First-principles data

| Compound | Symmetry | Functional | Remark | B0 [GPa] | experiment |
|---|---|---|---|---|---|
| Zr3N2S | P6_3/mmc | PBEsol | - | 219 | - |
| TiPtSi | F-43m | PET-OMAD-S (machine-learned potential) | - | 179 | - |
| WRuAg2 | Ama2 | PBEsol | - | 155 | - |
| ZrCdGa2 | P4/mmm | PBEsol | - | 105 | - |
| BaAg2SnS2Se2 | C2 | PBEsol | - | 38 | - |
| Ca8N4Se | F-43m | PBEsol | - | 52 | - |
| MgHg5Se4Te2 | P31m | PBEsol | - | 46 | - |
| Ba2Y2LiAg3 | I4mm | SevenNet-l3i5 (machine-learned potential) | - | 30 | - |
| Y3LiAl3Ge2 | P-62m | PET-MAD-S 1.6 (machine-learned potential) | - | 69 | - |
| rock-salt LiCl | - | PBEsol | - | 35 | bulk modulus = 31.9 GPa (piston volume) |
| V2Se5 | C2/c | PET-OMat-S (machine-learned potential) | - | 57 | - |
| HfPtSSe3 | P3m1 | rVV10 | - | 40 | - |
| Hf3TiC4 | Cmmm | HSE06 | - | 250 | - |
| Ta4Co3 | P6/mmm | PET-OMat-S (machine-learned potential) | - | 204 | - |
| Fe3Se | Cmcm | SevenNet-0 (machine-learned potential) | doubtful: it relaxed to a cell whose proportions differ from the given one's by over 8% | 106 | - |
| CaZrIr | P4/nmm | PET-OMat-S (machine-learned potential) | - | 66 | - |